Al3GaP4 (P-43m, No. 215), Fe_i, an ordered alloy / DFT-r2SCAN (remark: a lower state may be missing) / local moment on the Fe atom (charge +1, in its PAW sphere): 2.63 μB / local moment on the Fe atom (charge 0, in its PAW sphere): 2.10 μB